DFT-r2SCAN run on NiY2BC2 in P4/nmm finished: formation energy per atom = -0.4 eV atom⁻¹
DFT-r2SCAN run on CuBa5C2O2 in Pm finished: formation energy per atom = -1.1 eV atom⁻¹
r2SCAN+rVV10 run on ScSiBi4 in C2/m finished: formation energy per atom = -0.2 eV atom⁻¹
r2SCAN+rVV10 run on SmCs3Sb2 in Ibam finished: formation energy per atom = -0.8 eV atom⁻¹
r2SCAN+rVV10 run on Zn3O2Te in P1 finished: formation energy per atom = -1.2 eV atom⁻¹
DFT-r2SCAN run on Cu15O12(AsO4)2 in P1 finished: formation energy per atom = -0.8 eV atom⁻¹
r2SCAN+rVV10 run on Zr2MgO5 in Pnma finished: formation energy per atom = -3.6 eV atom⁻¹
r2SCAN+rVV10 run on GaCuGeP3 in C222_1 finished: formation energy per atom = -0.2 eV atom⁻¹